PBEsol ΔSCF on r2SCAN geometries gives the complex formed by F at the O position and Sr at the La position in hexagonal La$_2$O$_3$ (charge 0, on the O site with 6 La at 2.73 Å, atom: F with 5 La at 2.78 to 2.83 Å, 1 Sr at 2.80 Å and 6 O at 3.06 to 3.15 Å, part of the defect) (remark: such values missed their lab check, which had only other elements) a core-level F 1s binding-energy shift (relative to F on O's site at charge +1) of -0.15 eV.
HSE06 ΔSCF on r2SCAN+rVV10 geometries gives an F atom (bonded to 2 Ga of the surface) of reacted NF3 (split into N2 (with N from the slab, on Ga) and 3 × F (on Ga)) on bare GaN(10-10) (coverage 1.01 per nm²) (remark: not checked against measurements; other products may be lower) a core-level F 1s binding-energy shift (relative to F bonded to N in gaseous NF3) of -4.45 eV.
HSE06 ΔSCF on r2SCAN+rVV10 geometries gives an F atom (in C2F3O2; bonded to C; one of 3 alike) of reacted CF3COOH (split into C2F3O2 (on Zr) and H (on O)) on clean monoclinic ZrO$_2$(-111) surface (coverage 0.75 per nm²) (remark: not checked against measurements; other products may be lower) a core-level F 1s binding-energy shift (relative to F bonded to C in gaseous CF3COOH) of -1.54 eV.
r2SCAN ΔSCF on r2SCAN+rVV10 geometries gives an F atom (in F5W; bonded to W, and to Al of the surface; F-W 2.12 Å, F-surface Al 1.78 Å) of reacted WF6 (split into F5W (on Al and O) and F (on Al)) on pristine surface of amorphous Al$_2$O$_3$ (coverage 0.90 per nm²) (remark: not checked against measurements; one small patch, and a learned potential made the glass; other products may be lower; less sure, as electrons probably drifted into a level that the hole pulls down) a core-level F 1s binding-energy shift (relative to F bonded to W in gaseous WF6) of -0.71 eV and a final-state (screening) part of the F 1s shift (relative to F bonded to W in gaseous WF6) of -0.55 eV.
PBEsol ΔSCF on r2SCAN+rVV10 geometries gives an F atom (bonded to Ti; accepting an H bond from O; one of 2 alike) of intact adsorbed TiF4 on hydroxylated monoclinic HfO2(-111), with 2.3 terminal OH and 2.3 bridging OH per nm² (coverage 0.76 per nm²) (remark: not checked against measurements) a core-level F 1s binding-energy shift (relative to F bonded to Ti in gaseous TiF4) of -3.04 eV.
r2SCAN ΔSCF gives the complex formed by Al at the Si position and F at the O position in sinoite (Si$_2$N$_2$O) (charge 0, atom: F with 1 Si at 1.70 Å and 1 Al at 1.83 Å, part of the defect) (remark: such values missed their lab check, which had only other elements) a core-level F 1s binding-energy shift (relative to F on O's site at charge +1) of -0.79 eV, an initial-state part of the F 1s shift (relative to F on O's site at charge +1) of -1.06 eV and a final-state (screening) part of the F 1s shift (relative to F on O's site at charge +1) of 0.27 eV.
PBEsol ΔSCF on r2SCAN+rVV10 geometries predicts that an F atom (bonded to 2 Zn of the surface) of the adsorbed product of the step WF5* → WF4* + F* (earlier: WF6 dissociates at its bond to F) on bare w-ZnO(10-10) (coverage 0.75 per nm²) (remark: not checked against measurements; the product may have lower forms) has a core-level F 1s binding-energy shift (relative to F bonded to W in gaseous WF6) of -4.41 eV.
r2SCAN ΔSCF predicts that S on Ge's site next to interstitial F in diamond-cubic Ge [Fd-3m] (at the measured lattice, charge -1, atom: F with 2 Ge at 1.85 to 2.39 Å, part of the defect) (remark: such values missed their lab check, which had only other elements; one k-point can split like atoms by about 0.3 eV) has a core-level F 1s binding-energy shift (relative to interstitial F at charge -1) of 1.50 eV, an initial-state part of the F 1s shift (relative to interstitial F at charge -1) of 1.26 eV and a final-state (screening) part of the F 1s shift (relative to interstitial F at charge -1) of 0.24 eV.
PBEsol ΔSCF on r2SCAN geometries predicts that the complex formed by F at the O position and Y at the Zr position in ZrSiO$_4$ [I4$_1$/amd, #141] (charge 0, atom: F with 1 Si at 1.66 Å, 1 Y at 2.33 Å and 1 Zr at 2.49 Å, part of the defect) (remark: such values missed their lab check, which had only other elements) has a core-level F 1s binding-energy shift (relative to F on O's site at charge +1) of -0.29 eV.
HSE06 ΔSCF on r2SCAN geometries gives vanadium (V, which isn't a vacancy) on Si's site next to interstitial F in 4H-SiC [P63mc] (4H polytype, charge 0, on the Si site with 4 C at 1.89 to 1.90 Å, atom: F with 2 Si at 1.88 Å, 1 V at 1.90 Å and 6 C at 2.26 to 2.31 Å, part of the defect) (remark: such values missed their lab check, which had only other elements) a core-level F 1s binding-energy shift (relative to F on C's site at charge +1) of -2.28 eV.